DFT results

Crystal, Space group, System, Method, Remark, E_surf [J m⁻²], observed
(010)-oriented ScZr₅Rh₆ surface, "Cmmm, No. 65", film thickness 20.7 Å, r²SCAN+SOC, doubtful: it includes the strain energy of another functional's geometry, 1.52, -
(101̄0)-oriented Nb₂CuZn₃ surface, "P6₃/mmc, No. 194", film thickness 13.0 Å, MACE-MPA-0 (machine-learned potential), -, 1.65, -
(110)-oriented Sc₃Pd₂Cu surface, "P4/mmm, No. 123", film thickness 4.6 Å, r²SCAN+D3(BJ), -, 1.59, -
(112̄0)-oriented Hg₂Zn₂S₃Te surface, "P3m1, No. 156", film thickness 10.1 Å, r²SCAN, -, 0.09, -
(110)-oriented NbWO₄ surface, "I4₁md, No. 109", film thickness 4.9 Å, HISS, doubtful: it includes the strain energy of another functional's geometry, 1.53, -
MgZn5O6, C2/m, "(100) surface, 19.1 Å film", PBEsol, -, 0.78, -
(110)-oriented BaCuBi surface, "I4₁md, No. 109", film thickness 6.6 Å, LDA, doubtful: it includes the strain energy of another functional's geometry, 0.72, -
(001)-oriented ordered Cs₀.₂Rb₀.₈Br surface, "Immm, No. 71", film thickness 12.2 Å, HSE06, -, 0.20, -
MnPdNiGa, I-4m2, "(100) surface, 7.6 Å film", r²SCAN+rVV10, -, 1.95, -
(101̄1)-oriented CoCu₆ surface, "R3̄m, No. 166", film thickness 10.8 Å, r²SCAN, -, 1.86, -
Au3Cu2, Immm, "(001) surface, 7.5 Å film", HSE06, doubtful: it includes the strain energy of another functional's geometry, 1.01, Cu0.4Au0.6 (alloy): mean surface energy 0.91 J/m² (1123 K)
(110)-oriented WRhPt₃Ni surface, "Cmcm, No. 63", film thickness 8.1 Å, r²SCAN, -, 2.27, -